According to PBE+U, BiVO4 (P4/nbm) (remark: doubtful) has an electron effective mass m* of 1.01 mₑ. According to GGA-PBE, a (11-20) slab of HfTa (R-3m) (film thickness 7.6 Å) has a density of states within about 0.2 eV of the Fermi energy of 1.520 states/eV per atom. At the PBE+D3(BJ) level, a neutral S antisite on the Sn site (S_Sn) in TiSn2S6 (P-3m1) (supercell size: 36 atoms) (remark: doubtful: the cells may differ in a second way, such as a distortion that only some of them made, so their differences needn't come from the stated change) shows a maximum atomic displacement in the host lattice of 0.200 Å. At the LDA level, a (11-20) slab of Li2GeWO6 (R-3) (film thickness 10.1 Å) shows a theoretical minimum direct band gap of 2.089 eV.